Simulation summary

According to DFT-PBEsol, the (100) facet of In2AlNSb2 in I-4m2 (8.2 Å thick film) has a surface formation energy of 0.39 J/m². According to DFT-PBE, the (11-20) facet of Pb4SnSe4Te in R3m (8.7 Å thick film) (remark: doubtful: it includes the strain energy of another functional's geometry) has a surface formation energy of 0.24 J/m². At the DFT (LDA) level, the (001) facet of Ti2NbN3 in I4/mmm (19.2 Å thick film) shows a surface formation energy of 1.79 J/m². At the DFT (LDA) level, the (110) facet of zircon-type hafnium(IV) silicate (4.7 Å thick film) shows a surface formation energy of 1.79 J/m². At the DFT-PBEsol level, the (11-20) surface of ZrWC2 in P-6m2 (6.2 Å film) shows a surface formation energy of 3.51 J/m². At the DFT-PBE level, the (001) surface of CoPtSi2 in P21 (9.4 Å film) shows a surface formation energy of 1.15 J/m². At the DFT-PBE level, the (010) facet of HfNbO4 in Pmmn (3.6 Å thick film) shows a surface formation energy of 0.66 J/m². According to DFT-PBE, the (111) facet of Cu3Au-type TiPt3 (13.5 Å thick film) (remark: doubtful: it includes the strain energy of another functional's geometry) has a surface formation energy of 1.57 J/m². At the DFT-r2SCAN level, the (11-20) facet of ordered Hf0.5Zr0.5C in P-6m2 (10.0 Å thick film) shows a surface formation energy of 3.48 J/m². According to PET-OMat-S (machine-learned potential), the (11-20) surface of ZnGePAs in R3m (4.0 Å film) has a surface formation energy of 0.36 J/m². At the DFT-r2SCAN level, the (110) facet of Li2SiO3 (dilithium metasilicate) in Cmc2_1 (9.2 Å thick film) shows a surface formation energy of 1.69 J/m². According to DFT (LDA), the (11-20) facet of HfMoCN in P3m1 (8.9 Å thick film) (remark: doubtful: it includes the strain energy of another functional's geometry) has a surface formation energy of 3.24 J/m². According to DFT-r2SCAN, the (11-20) facet of HgCdSTe in P3m1 (8.7 Å thick film) has a surface formation energy of 0.13 J/m². At the DFT-PBE level, the (100) facet of Na4ZrCO6 in C2 (4.7 Å thick film) shows a surface formation energy of 0.52 J/m². According to PBE+D3(BJ), the (110) facet of ordered Na0.5Li0.5O2 in P2/m (10.2 Å thick film) (remark: doubtful: it includes the strain energy of another functional's geometry) has a surface formation energy of 0.37 J/m². At the DFT (LDA) level, the (100) facet of ZrCuSiAs in P4/nmm (3.6 Å thick film) shows a surface formation energy of 1.78 J/m². At the PET-MAD-S 1.6 (machine-learned potential) level, the (100) facet of Ni2GeNb in Pmmn (6.0 Å thick film) shows a surface formation energy of 2.17 J/m². At the DFT-r2SCAN level, the (100) surface of epsilon-Cu3Sn in Pmmn (6.4 Å film) (remark: doubtful: it includes the strain energy of another functional's geometry) shows a surface formation energy of 0.99 J/m². At the DFT (LDA) level, the (11-20) facet of Ga2Al2As3Sb in R3m (6.2 Å thick film) (remark: doubtful: it includes the strain energy of another functional's geometry) shows a surface formation energy of 0.80 J/m². At the revPBE level, the (110) surface of β-LiPb in Pm-3m (7.4 Å film) (remark: doubtful: it includes the strain energy of another functional's geometry) shows a surface formation energy of 0.34 J/m². At the DFT-PBEsol level, the (010) surface of Ba2LaTaO6 in C2/m (6.0 Å film) shows a surface formation energy of 0.97 J/m². According to DFT-PBEsol, the (11-20) facet of RhCo in R-3m (3.9 Å thick film) has a surface formation energy of 2.66 J/m². According to DFT-PBE, the (001) facet of CrF2 (chromous fluoride) in P2_1/c (7.1 Å thick film) has a surface formation energy of 0.89 J/m². According to PET-MAD-S 1.6 (machine-learned potential), the (010) surface of Cd2ZnS2Se in Cm (8.0 Å film) has a surface formation energy of 0.41 J/m². According to vdW-DF, the (110) facet of WGeSi in I4mm (6.9 Å thick film) (remark: doubtful: it includes the strain energy of another functional's geometry) has a surface formation energy of 1.70 J/m². According to EAM (force field), the (101) surface of L10 NiFe in P4/mmm (10.1 Å film) has a surface formation energy of 1.76 J/m². At the DFT-r2SCAN level, the (001) facet of cubic scandium(III) nitride (13.5 Å thick film) (remark: doubtful: it includes the strain energy of another functional's geometry) shows a surface formation energy of 1.33 J/m². According to DFT-r2SCAN, the (11-20) facet of ordered InP0.4As0.6 in R3m (6.5 Å thick film) (remark: doubtful: it includes the strain energy of another functional's geometry) has a surface formation energy of 0.66 J/m². According to DFT-PBE, the (11-20) surface of In3Ga2P2As3 in R3m (8.4 Å film) has a surface formation energy of 0.46 J/m². At the r²SCAN+D3(BJ) level, the (11-20) facet of InAlNSb in P3m1 (9.7 Å thick film) (remark: doubtful: it includes the strain energy of another functional's geometry) shows a surface formation energy of 0.31 J/m². According to BLYP, the (110) facet of Ag (metallic silver) in Fm-3m (11.7 Å thick film) has a surface formation energy of 0.66 J/m². In experiments on Ag (Fm-3m), the mean surface energy is 1.13 J/m² (solid-vapor). At the MACE-MPA-0 (machine-learned potential) level, the (100) facet of TiNiGe2 in Pmn2_1 (3.9 Å thick film) shows a surface formation energy of 1.06 J/m².